Computed values

transition-state theory on r2SCAN+rVV10 gives the reaction O-H* + Ru(EtCp)2 → O-Ru(EtCp)* + EtCpH (Ru(EtCp)2 = bis(ethylcyclopentadienyl)ruthenium) at a full inhibitor layer of (dimethylamino)trimethylsilane (bound by SiMe3(NMe2) + H* → SiC3H9* + C2H7N; 2.8 per nm²), less one molecule per cell, on OH-terminated wz-CoO(0001), 5.7 bridge-bonded OH per nm², a model for cobalt's native oxide (supercell area 1.40 nm², p_gas = 10 Pa) (remark: not checked against measurements; with estimated vibrations) a log10 of the pre-exponential factor for the reaction from the adsorbed state in s⁻¹ at 250 °C of 13.3 and a log10 of the rate constant from the adsorbed state in s⁻¹ at 250 °C of -11.4.

transition-state theory on r2SCAN+rVV10 predicts that the reaction MoO2Cl2 → MoO2Cl* + Cl* at a full inhibitor layer of aniline (bound by aniline + OH* → C6H6N* + H2O; 3.3 per nm²), less one molecule per cell, on hydroxylated hexagonal La2O3(0001) slab with a surface OH concentration of 10.0 nm⁻² (supercell area 1.20 nm², p_gas = 10 Pa) (remark: not checked against measurements; from a constrained structure, not a true saddle; the slab has a lower form; the surface has many forms, and lower ones may exist; with estimated vibrations) has a log10 of the pre-exponential factor for the reaction from the adsorbed state in s⁻¹ at 400 °C of 14.3 and a log10 of the rate constant from the adsorbed state in s⁻¹ at 400 °C of 11.4.

transition-state theory on r2SCAN+rVV10 gives the reaction Hf(MeCp)2Me(OMe) → Hf(MeCp)2(OMe)* + Me* (Hf(MeCp)2Me(OMe) = methoxo(methyl)bis(methylcyclopentadienyl)hafnium) on 1 ML H(fcc)/Ru(0001) (supercell area 1.01 nm², p_gas = 10 Pa) (remark: this method missed its lab check on sticking probabilities; another reaction may be faster; crowded by its periodic images; from a constrained structure, not a true saddle; with estimated vibrations) a log10 of the pre-exponential factor for the reaction from the adsorbed state in s⁻¹ at 250 °C of 12.8 and a log10 of the rate constant from the adsorbed state in s⁻¹ at 250 °C of 4.9.

transition-state theory on r2SCAN+rVV10 gives the reaction Hf(OiPr)4 → Hf(OiPr)3* + OiPr* (Hf(OiPr)4 = tetraisopropoxohafnium) on bare Co(0001) (1.47 nm² cell, gas at 10 Pa) (remark: this method missed its lab check on sticking probabilities) a log10 of the pre-exponential factor for the reaction from the adsorbed state in s⁻¹ at 250 °C of 13.3 and a log10 of the rate constant from the adsorbed state in s⁻¹ at 250 °C of 9.4.

transition-state theory on r2SCAN+rVV10 predicts that the reaction [C4H9S]* + RuCpEt(CO)2 → Et* + [C4H9S]Ru(C5H5)(CO)2 (RuCpEt(CO)2 = dicarbonyl(cyclopentadienyl)(ethyl)ruthenium) at a full inhibitor layer of butanethiol (bound by BuSH → C4H9S* + ½ H2; 6.1 per nm²), less one molecule per cell, on bare Cu(111) surface (supercell area 1.48 nm², p_gas = 10 Pa) (remark: not checked against measurements; from a constrained structure, not a true saddle; with estimated vibrations) has a log10 of the pre-exponential factor for the reaction from the adsorbed state in s⁻¹ at 250 °C of 12.2 and a log10 of the rate constant from the adsorbed state in s⁻¹ at 250 °C of -27.6.

transition-state theory on r2SCAN+rVV10 gives the reaction [C4H9S]* + GaMe3 → Me* + [C4H9S]GaMe2 (GaMe3 = trimethylgallium) at a full inhibitor layer of butanethiol (bound by BuSH + OH* → C4H9S* + H2O; 3.3 per nm²) on OH-terminated amorphous HfO2 (6.7 OH nm⁻²) (supercell area 1.19 nm², p_gas = 10 Pa) (remark: not checked against measurements; from a constrained structure, not a true saddle; one patch of a glass that a learned potential made; the products lie above the transition state; with estimated vibrations) a log10 of the pre-exponential factor for the reaction from the adsorbed state in s⁻¹ at 250 °C of 13.1 and a log10 of the rate constant from the adsorbed state in s⁻¹ at 250 °C of 1.3.

transition-state theory on r2SCAN+rVV10 gives the reaction O-[C3H9Si]* + NiCp2 → O-Ni(C5H5)* + [C3H9Si]C5H5 (NiCp2 = bis(cyclopentadienyl)nickel) at a full inhibitor layer of (dimethylamino)trimethylsilane (bound by SiMe3(NMe2) + H* → SiC3H9* + C2H7N; 2.8 per nm²) on amorphous SiO2 with 4.1 OH per nm² (1.45 nm² cell, gas at 10 Pa) (remark: not checked against measurements; one patch of a glass that a learned potential made; the slab has a lower form; with estimated vibrations) a log10 of the pre-exponential factor for the reaction from the adsorbed state in s⁻¹ at 250 °C of 12.3 and a log10 of the rate constant from the adsorbed state in s⁻¹ at 250 °C of -18.6.

transition-state theory on r2SCAN+rVV10 predicts that the reaction [C4H9S]* + SiH(NMe2)3 → NMe2* + [C4H9S]SiH(NMe2)2 (SiH(NMe2)3 = tris(dimethylamino)silane) at a full inhibitor layer of butanethiol (bound by BuSH → C4H9S* + ½ H2; 6.1 per nm²), less one molecule per cell, on bare W(110) surface (supercell area 1.48 nm², p_gas = 10 Pa) (remark: not checked against measurements; from a constrained structure, not a true saddle; the reference layer relaxed to a lower form; with estimated vibrations) has a log10 of the pre-exponential factor for the reaction from the adsorbed state in s⁻¹ at 250 °C of 10.3 and a log10 of the rate constant from the adsorbed state in s⁻¹ at 250 °C of -32.0.

transition-state theory on r2SCAN+rVV10 predicts that the reaction O-H* + HfCp(OMe)3 → O-Hf(OMe)3* + CpH (HfCp(OMe)3 = (cyclopentadienyl)trimethoxohafnium) on disordered RuO2 layer on Ru(0001), with 3.8 OH per nm² (a model of ruthenium's native oxide) (1.57 nm² cell, gas at 10 Pa) (remark: this method missed its lab check on sticking probabilities; includes a change of the surface's moments; includes a rearrangement of the surface; one patch of a glass that a learned potential made; with estimated vibrations) has a log10 of the pre-exponential factor for the reaction from the adsorbed state in s⁻¹ at 250 °C of 12.5 and a log10 of the rate constant from the adsorbed state in s⁻¹ at 250 °C of -1.6.

transition-state theory on r2SCAN+rVV10 gives the reaction MoH(C5H5)2* + H2 → MoH2(C5H5)* + CpH on β-Si3N4(0001) with 6.0 OH and 6.0 NH per nm², carrying the product of O-H* + MoCp2H2 → O-MoH(C5H5)2* + H2 (supercell area 1.50 nm², p_gas = 10 Pa) (remark: not checked against measurements; the slab has a lower form; with estimated vibrations) a log10 of the pre-exponential factor for the reaction from the adsorbed state in s⁻¹ at 250 °C of 10.5 and a log10 of the rate constant from the adsorbed state in s⁻¹ at 250 °C of -8.9.

transition-state theory on r2SCAN+rVV10 gives the reaction [C6H6N]* + Ta(NMe2)5 → NMe2* + [C6H6N]Ta(NMe2)4* (Ta(NMe2)5 = pentakis(dimethylamido)tantalum) at a full inhibitor layer of aniline (bound by aniline → C6H6N* + ½ H2; 3.9 per nm²), less one molecule per cell, on clean c-TaN(100), distorted (supercell area 1.54 nm², p_gas = 10 Pa) (remark: not checked against measurements; from a constrained structure, not a true saddle; its electronic state is in doubt; the ideal slab's distortion is peculiar to this cell; with estimated vibrations) a log10 of the pre-exponential factor for the reaction from the adsorbed state in s⁻¹ at 250 °C of 10.2 and a log10 of the rate constant from the adsorbed state in s⁻¹ at 250 °C of -47.6.

transition-state theory on r2SCAN+rVV10 predicts that the reaction [C2H3O2]* + Ru(EtCp)(NC4H4) → EtCp* + [C2H3O2]Ru(NC4H4)* (Ru(EtCp)(NC4H4) = (ethylcyclopentadienyl)(pyrrolyl)ruthenium) at a full inhibitor layer of acetic acid (bound by AcOH → C2H3O2* + ½ H2; 5.6 per nm²) on bare TiN(100) surface (supercell area 1.78 nm², p_gas = 10 Pa) (remark: not checked against measurements; from a constrained structure, not a true saddle; its electronic state is in doubt; with estimated vibrations) has a log10 of the pre-exponential factor for the reaction from the adsorbed state in s⁻¹ at 250 °C of 13.1 and a log10 of the rate constant from the adsorbed state in s⁻¹ at 250 °C of -35.7.